First-principles data

With DFT (r2SCAN), we obtain for SrHf2N3 [Immm] a density of 10.14 g/cm^3, an energy relative to the most stable decomposition products of 173 meV atom⁻¹, a cohesive energy of 6.40 eV per atom and a DOS at EF of 0.20 per eV per atom.

Calculations on ZnMn4Fe3N8 [P-4m2] with DFT (r2SCAN) yield a density of 5.40 g/cm^3, an energy relative to the most stable decomposition products of 50 meV atom⁻¹, a cohesive energy of 4.47 eV per atom and a DOS at EF of 0.28 per eV per atom.

Calculations on Ge1 Hf1 O6 Sn1 [#102] with DFT (r2SCAN) yield a density of 7.61 g/cm^3, an energy relative to the most stable decomposition products of 78 meV atom⁻¹ and a cohesive energy of 5.82 eV per atom.

Calculations on Ir1 P4 Pt1 [#14] with DFT (r2SCAN) yield a density of 9.12 g/cm^3, an energy relative to the most stable decomposition products of 34 meV atom⁻¹ and a cohesive energy of 5.17 eV per atom.

With r²SCAN+rVV10, we obtain for Ag2 F7 N1 O1 [#1] a density of 3.94 g/cm^3, an energy relative to the most stable decomposition products of 20 meV atom⁻¹ and a cohesive energy of 2.83 eV per atom.

Calculations on Ge1 Sc2 Se1 Te3 [#160] with DFT (r2SCAN) yield a density of 5.17 g/cm^3 and a cohesive energy of 4.12 eV per atom.

With hybrid DFT (HSE06), we obtain for Li2ScMgSnSb [P3m1] a density of 4.29 g/cm^3 and an energy relative to the most stable decomposition products of 50 meV atom⁻¹.

With r²SCAN+rVV10, we obtain for SrO2 [C2/c] a density of 4.61 g/cm^3, an energy relative to the most stable decomposition products of -115 meV atom⁻¹ and a cohesive energy of 4.71 eV per atom. Experimentally, SrO2 (I4/mmm) has a density of 4.78 g/cm³.